According to MS-B86bl, HfNb (Cmmm) has a density of states within about 0.2 eV of the Fermi level of 1.591 states/eV per atom and a mean Fermi velocity of 4.279 10⁵ m/s.
At the r2SCAN meta-GGA level, MoSi6Zr (P4/mmm) (at the lattice parameters of ZrMoAl6) shows a density of states within about 0.2 eV of the Fermi level of 0.573 states/eV per atom, a spin polarisation near the Fermi level of -4.39 % and a largest spin moment on one atom of 0.624 μB.
At the DFT (PBEsol) level, GaRhTi (P6_3/mmc) shows a density of states within about 0.2 eV of the Fermi level of 0.591 states/eV per atom, a shear modulus (Hill average) of 61.05 GPa, a Young's modulus (Hill average) of 164.9 GPa, an elastic constant C11 of 315.8 GPa, an elastic constant C12 of 166.9 GPa and an elastic constant C13 of 93.05 GPa.
At the SCAN level, D019 Fe3Sn (+2.4% (0001) biaxial strain) shows a density of states within about 0.2 eV of the Fermi level of 0.629 states/eV per atom, a spin polarisation near the Fermi level of -37.02 %, a largest spin moment on one atom of 2.720 μB, an energy relative to the unstrained cell of 13.86 meV/atom and a mean in-plane stress, positive in tension of 5.070 GPa. When unstrained Fe3Sn (D0_19, P63/mmc) is measured, the ordered moment is 2.27 μB (for Fe, 77 K).
At the HSE06 hybrid DFT level, B4VZr (P6/mmm) shows a density of states within about 0.2 eV of the Fermi level of 0.250 states/eV per atom.
According to TM, GaMn (Cmcm) has a density of states within about 0.2 eV of the Fermi level of 0.670 states/eV per atom, a mean Fermi velocity of 4.113 10⁵ m/s, a spin polarisation near the Fermi level of -34.40 % and a largest spin moment on one atom of 3.158 μB.
At the rev-vdW-DF2 level, BCr (Cmcm) shows a density of states within about 0.2 eV of the Fermi level of 0.684 states/eV per atom and a mean Fermi velocity of 3.310 10⁵ m/s.
At the r2SCAN meta-GGA level, F6MoSr (I4/m) (+1% [110] uniaxial strain) (remark: doubtful: the run may have ended in a false, metastable or unconverged electronic or spin state) shows a density of states within about 0.2 eV of the Fermi level of 0.717 states/eV per atom and a spin polarisation near the Fermi level of 100 %.
At the HISS level, CoNiZr2 (P2_1/m) (+1% (001) biaxial strain) shows a density of states within about 0.2 eV of the Fermi level of 0.592 states/eV per atom, an energy relative to the unstrained cell of 1.665 meV/atom and a mean in-plane stress, positive in tension of 1.698 GPa.
According to r²SCAN+rVV10, Heusler GaMnRu2 (Fm-3m) (remark: not the ground state) has a density of states within about 0.2 eV of the Fermi level of 0.424 states/eV per atom, a mean Fermi velocity of 3.735 10⁵ m/s, a spin polarisation near the Fermi level of 70.31 % and a largest spin moment on one atom of 3.013 μB.
At the DFT (PBEsol) level, NiRhScZn (F-43m) (remark: doubtful: the average over energy may be far from the value at the Fermi level itself, and can even change the other way) shows a density of states within about 0.2 eV of the Fermi level of 0.535 states/eV per atom.
According to HISS, NbO3Sr (I4/mcm) has a density of states within about 0.2 eV of the Fermi level of 0.230 states/eV per atom.
At the SOGGA level, Au4Sc3Ti (P4/mmm) (at the lattice parameters of Sc3TiIr4) shows a density of states within about 0.2 eV of the Fermi level of 0.886 states/eV per atom.
At the r2SCAN meta-GGA level, Ti2NiAu (P4mm) (-1.2% biaxial strain in the (100) plane) shows a density of states within about 0.2 eV of the Fermi level of 0.717 states/eV per atom, a mean Fermi velocity of 2.997 10⁵ m/s, an energy relative to the unstrained cell of 2.610 meV/atom and a mean in-plane stress, positive in tension of -2.236 GPa.
At the r2SCAN meta-GGA level, CN2Nb3 (Amm2) shows a density of states within about 0.2 eV of the Fermi level of 0.236 states/eV per atom.
According to vdW-DF3-opt1, CNbW2 (Cmcm) has a density of states within about 0.2 eV of the Fermi level of 0.587 states/eV per atom.
At the HSE06 hybrid DFT level, AlRu3Ti2 (P4/mmm) (+3.6% biaxial strain parallel to (001), zero out-of-plane strain) (remark: doubtful) shows a density of states within about 0.2 eV of the Fermi level of 0.346 states/eV per atom.
According to HSE06 hybrid DFT, C4Mo2SiTa (P3m1) has a density of states within about 0.2 eV of the Fermi level of 0.099 states/eV per atom.
At the DFT (PBEsol) level, VSn (R-3m) shows a density of states within about 0.2 eV of the Fermi level of 1.280 states/eV per atom, a mean Fermi velocity of 2.820 10⁵ m/s, a Drude plasma energy (mean over directions) of 4.282 eV, a Drude plasma energy (in the basal plane) of 3.966 eV, a Drude plasma energy (along c) of 4.853 eV and a resistivity times mean free path, ρλ (mean over directions) of 9.179 10⁻¹⁶ Ω m².
According to HSE06 hybrid DFT, RuPt2AgAl2 (P-4m2) has a density of states within about 0.2 eV of the Fermi level of 0.421 states/eV per atom, a shear modulus (Hill average) of 24.50 GPa, a Young's modulus (Hill average) of 69.77 GPa, an elastic constant C11 of 165.2 GPa, an elastic constant C12 of 146.8 GPa and an elastic constant C13 of 145.3 GPa.
At the TM level, GaLaMn (P4/nmm) (remark: not the ground state) shows a density of states within about 0.2 eV of the Fermi level of 0.658 states/eV per atom, a spin polarisation near the Fermi level of -4.75 % and a largest spin moment on one atom of 3.303 μB.
At the BEEF-vdW level, Hf2PdW (P4/mmm) shows a density of states within about 0.2 eV of the Fermi level of 0.688 states/eV per atom, a mean Fermi velocity of 4.355 10⁵ m/s, a shear modulus (Hill average) of 60.88 GPa, a Young's modulus (Hill average) of 161.9 GPa, an elastic constant C11 of 235.4 GPa and an elastic constant C12 of 135.2 GPa.
According to DFT (PBEsol), Ag3Sc2Zr (P4/mmm) (at the lattice parameters of Sc2ZrPd3) has a density of states within about 0.2 eV of the Fermi level of 0.928 states/eV per atom, a Drude plasma energy (mean over directions) of 4.847 eV, a Drude plasma energy (in the basal plane) of 5.139 eV, a Drude plasma energy (along c) of 4.201 eV, a resistivity times mean free path, ρλ (mean over directions) of 8.941 10⁻¹⁶ Ω m² and a resistivity times mean free path, ρλ (in the basal plane) of 7.925 10⁻¹⁶ Ω m².
According to rVV10, AgPd2Sc (P4/mmm) has a density of states within about 0.2 eV of the Fermi level of 0.573 states/eV per atom and a mean Fermi velocity of 1.994 10⁵ m/s.